DFT results

| crystal | space group | theory | result |
|---|---|---|---|
| cryolite-type trisodium hexafluorochromate | - | r2SCAN+U | Pugh's ratio B/G 1.93; longitudinal wave speed cL 5.35 km/s; transverse speed of sound 2.97 km/s; Debye velocity 3.30 km/s; TD 428 K; amorphous limit of the lattice thermal conductivity 1.2 W m⁻¹ K⁻¹ |
| NH4AuI3 | P-1 | r2SCAN+rVV10 | minimum N–H interatomic distance 1.02 Å; minimum H–I interatomic distance 2.60 Å; minimum Au–I interatomic distance 2.64 Å |